amorphous In-Ga-Zn oxide (In:Ga:Zn = 1:3:2), Ga atom (bonded to 4 O; 3.68 Å from the defect) at an O vacancy with one H 2.5 Å away (charge -1; as H on metal; the missing O was bonded to 2 In, 1 Ga and 1 Zn; the metals nearest to the vacant site are In at 1.8 Å, In at 1.9 Å, Ga at 2.3 Å, Zn at 2.5 Å and Zn at 3.7 Å)
functional: LAK on r2SCAN geometries
remark: such values missed their lab check; a learned potential made the glass; metals trap two of the electrons, and in HSE06 such forms are almost never as stable as charge +1
⁷¹Ga quadrupole coupling constant (C_Q): 17.2 MHz

amorphous multicomponent oxide with In, Ga and Zn cations in a mole ratio of 1:1:2, Ga atom (bonded to 5 O; to 4 O without the defect; 2.54 Å from the defect) at interstitial H (charge -1; as a hydroxyl; nearest metals Zn at 2.5 Å, Ga at 2.5 Å, Zn at 2.6 Å, Ga at 2.7 Å and Zn at 2.8 Å)
functional: r²SCAN
remark: such values missed their lab check; a learned potential made the glass; metals trap two of the electrons, and in HSE06 such forms are almost never as stable as charge +1; includes a lasting rearrangement of the glass
⁷¹Ga quadrupole coupling constant (C_Q): 9.3 MHz
quadrupolar asymmetry: 0.64

a-GaZnO (Ga:Zn = 5:1), Ga atom (bonded to 4 O; to 5 O without the defect; 2.44 Å from the defect) at an O vacancy holding two H (charge 0; as two H on metals; the missing O was bonded to 3 Ga; nearest metals Ga at 1.9 Å, Ga at 2.1 Å, Ga at 2.6 Å, Ga at 3.0 Å and Ga at 3.4 Å)
functional: r²SCAN
remark: such values missed their lab check; a learned potential made the glass
⁷¹Ga quadrupole coupling constant (C_Q): -20.7 MHz
quadrupolar asymmetry: 0.81

amorphous In-Ga oxide (In:Ga = 1:1), Ga atom (bonded to 5 O at 1.84 to 2.05 Å), defect-free, quenched sample 6
functional: LAK on r2SCAN geometries
remark: such values missed their lab check; a learned potential made the glass
⁷¹Ga quadrupole coupling constant (C_Q): 11.0 MHz

amorphous Ga2O3, Ga atom (bonded to 6 O at 1.90 to 2.26 Å), no defects, quench #6
functional: r2SCAN with semicore states
remark: such values missed their lab check; a learned potential made the glass
⁷¹Ga quadrupole coupling constant (C_Q): -16.5 MHz

a-InGaO (In:Ga = 1:2), Ga atom (bonded to 4 O at 1.81 to 1.88 Å), no defects, quench #3
functional: r2SCAN with semicore states
remark: such values missed their lab check; a learned potential made the glass
⁷¹Ga quadrupole coupling constant (C_Q): 12.0 MHz

amorphous In-Ga oxide (In:Ga = 2:1), Ga atom (bonded to 5 O at 1.86 to 2.09 Å), defect-free, quenched sample 6
functional: r2SCAN with semicore states
remark: such values missed their lab check; a learned potential made the glass; the sign means little, as η is near 1
⁷¹Ga quadrupole coupling constant (C_Q): -11.9 MHz

amorphous multicomponent oxide with In, Ga and Zn cations in a mole ratio of 3:2:1, Ga atom (bonded to 4 O; 3.88 Å from the defect) at interstitial H (charge -1; as H on metal; nearest metals In at 1.8 Å, In at 2.2 Å, Zn at 2.8 Å, In at 3.2 Å and Ga at 3.4 Å)
functional: r²SCAN
remark: such values missed their lab check; a learned potential made the glass; usually not the lowest form at this charge
⁷¹Ga quadrupole coupling constant (C_Q): -15.8 MHz
quadrupolar asymmetry: 0.65

a-GaZnO (Ga:Zn = 1:2), Ga atom (bonded to 4 O; 2.86 Å from the defect) at an O vacancy holding one H (charge -1; as H on metal; the missing O was bonded to 1 Ga and 2 Zn; nearest metals Zn at 1.5 Å, Ga at 1.6 Å, Zn at 1.9 Å, Ga at 3.2 Å and Zn at 3.2 Å)
functional: r²SCAN
remark: such values missed their lab check; a learned potential made the glass; metals trap two of the electrons, and in HSE06 such forms are almost never as stable as charge +1
⁷¹Ga quadrupole coupling constant (C_Q): 7.9 MHz
quadrupolar asymmetry: 0.72

a-InGaO (In:Ga = 1:5), Ga atom (bonded to 5 O; 2.62 Å from the defect) at interstitial H (charge +1; as a hydroxyl; nearest metals Ga at 2.5 Å, In at 2.6 Å, Ga at 2.6 Å, Ga at 2.7 Å and In at 2.8 Å)
functional: LAK on r2SCAN geometries
remark: such values missed their lab check; a learned potential made the glass; the sign means little, as η is near 1
⁷¹Ga quadrupole coupling constant (C_Q): 16.7 MHz

InGaZnO4 (amorphous, quench rate = 270 K/ps), Ga atom (bonded to 4 O; 3.41 Å from the defect) at an O vacancy with one H 2.7 Å away (charge -1; as H on metal; the missing O was bonded to 1 In, 1 Ga and 1 Zn; the metals nearest to the vacant site are In at 1.3 Å, Ga at 1.6 Å, Zn at 2.7 Å, In at 3.1 Å and Ga at 3.4 Å)
functional: LAK on r2SCAN geometries
remark: such values missed their lab check; a learned potential made the glass; metals trap two of the electrons, and in HSE06 such forms are almost never as stable as charge +1
⁷¹Ga quadrupole coupling constant (C_Q): -12.4 MHz

amorphous In-Ga oxide (In:Ga = 3:1), Ga atom (with a share of the trapped electrons; neighbours O at 1.85, 1.88 and 1.95 Å; nearest metal In at 2.96 Å; 3.04 Å from the defect) at interstitial H (charge -1; as a hydroxyl; nearest metals Ga at 2.3 Å, In at 2.6 Å, In at 2.8 Å, Ga at 3.0 Å and In at 3.3 Å)
functional: LAK on r2SCAN geometries
remark: such values missed their lab check; a learned potential made the glass; the structure isn't a minimum in HSE06; it may ionize in a larger cell; metals trap two of the electrons, and in HSE06 such forms are almost never as stable as charge +1; includes a lasting rearrangement of the glass
⁷¹Ga quadrupole coupling constant (C_Q): 14.3 MHz
quadrupolar asymmetry: 0.68

amorphous multicomponent oxide with In, Ga and Zn cations in a mole ratio of 1:4:1, Ga atom (bonded to 4 O at 1.83 to 1.86 Å), no defects, quench #4
functional: LAK on r2SCAN geometries
remark: such values missed their lab check; a learned potential made the glass
⁷¹Ga quadrupole coupling constant (C_Q): -8.4 MHz

a-GaZnO (Ga:Zn = 1:1), Ga atom (bonded to 4 O at 1.81 to 1.89 Å), no defects, quench #8
functional: r2SCAN with semicore states
remark: such values missed their lab check; a learned potential made the glass
⁷¹Ga quadrupole coupling constant (C_Q): 16.3 MHz

amorphous In-Ga-Zn oxide (In:Ga:Zn = 1:2:1), Ga atom (bonded to 5 O; to 4 O without the defect; 3.34 Å from the defect) at an O vacancy with one H 3.3 Å away (charge -1; as H on metal; the missing O was bonded to 2 Ga and 1 Zn; the metals nearest to the vacant site are In at 1.5 Å, Ga at 1.8 Å, Zn at 2.1 Å, In at 3.2 Å and Ga at 3.3 Å)
functional: r²SCAN
remark: such values missed their lab check; a learned potential made the glass; metals trap two of the electrons, and in HSE06 such forms are almost never as stable as charge +1
⁷¹Ga quadrupole coupling constant (C_Q): 12.0 MHz
quadrupolar asymmetry: 0.70

amorphous multicomponent oxide with In, Ga and Zn cations in a mole ratio of 3:1:1, Ga atom (bonded to 4 O; to 5 O without the defect; 3.92 Å from the defect) at an O vacancy (charge 0; the missing O was bonded to 2 In and 2 Zn; nearest metals In at 1.6 Å, In at 1.8 Å, Zn at 2.3 Å, Zn at 2.5 Å and Zn at 3.2 Å)
functional: r²SCAN
remark: such values missed their lab check; a learned potential made the glass; includes a lasting rearrangement of the glass
⁷¹Ga quadrupole coupling constant (C_Q): -13.2 MHz
quadrupolar asymmetry: 0.86